Calculated properties

compound; symmetry; case; functional; remark; result; experimental value
Sc6Al2O; Fm-3m, No. 225; -; vdW-DF-cx; -; electronic density of states near the Fermi level (within about 0.2 eV) 1.003 states/eV per atom; -
Ba3SrBi2O; Immm, No. 71; -; HSE; -; calculated band gap E_g 0.94 eV; -
LaNiAl2; Cmcm, No. 63; -; PET-OMat-S (machine-learned potential); -; minimum optical phonon frequency ω_min at the Γ point (imaginary modes negative) 74.73 cm-1; -
Ti2Hg; I4/mmm, No. 139; -; r2SCAN+SOC; -; ΔH_f -0.17 eV atom⁻¹; -
K3VO4; I-42m; +2% biaxial strain in the (001) plane; GGA-PBEsol; -; "minimum optical phonon frequency ω_min at the Γ point (imaginary modes negative) 67.54 cm-1; direction-averaged optical dielectric constant 2.610; n_avg (long-wavelength limit, mean over directions) 1.615; refractive index difference n_e − n_o -0.008"; -
Ti3Cd; P63/mmc, No. 194; -; r²SCAN; -; electronic density of states near the Fermi level (within about 0.2 eV) 1.501 states/eV per atom; -
chalcopyrite CuAlS2; I-42d, No. 122; +3% axial strain in the [001] direction; HISS; -; calculated band gap E_g 3.74 eV; unstrained CuAlS2 (I-42d): band gap = 3.4 eV
HfPt2; I4/mmm, No. 139; -; PET-OMat-S (machine-learned potential); -; "Voigt–Reuss–Hill shear modulus 58.13 GPa; VRH Young's modulus 158.3 GPa; elastic stiffness c11 227.5 GPa; elastic stiffness c12 188.6 GPa; elastic stiffness c13 145.2 GPa; elastic stiffness c33 302.7 GPa"; -
CuSbTe; C2/c, No. 15; -; r²SCAN; doubtful: two programs disagree under PBEsol; volume 25.6 Å^3/atom; -
Si3Ge2Sn; I-4m2, No. 119; -1.2% axial strain in the [001] direction; r²SCAN; -; volume 23.0 Å^3/atom; -
Ni3In; P63/mmc; +4.5% biaxial strain in the (11-20) plane, other dimensions held; vdW-DF; -; net magnetization 0.04 μB per atom; -
Li2SOH2; Pmn21, No. 31; -; PBE0; -; calculated band gap E_g 5.28 eV; -
Ga2Al2P3Sb; Cm; -; GGA-PBEsol; -; "longitudinal wave speed c_L in a polycrystal 5.869 km/s; transverse elastic wave velocity in the polycrystal 3.340 km/s; elastic Debye temperature θ_D 393.3 K"; -
ZrSeTe; P63mc; -; rVV10; -; calculated band gap E_g 0.00 eV; -
Ga2Al2Te5Se; Cm, No. 8; -; HSE06+D3(BJ); -; volume 26.4 Å^3/atom; -
Cd5Hg3S8; P3m1, No. 156; biaxial ε_∥ = -2%, (0001) plane; PET-MAD-S 1.6+D3(BJ) (machine-learned potential); -; volume 24.8 Å^3/atom; -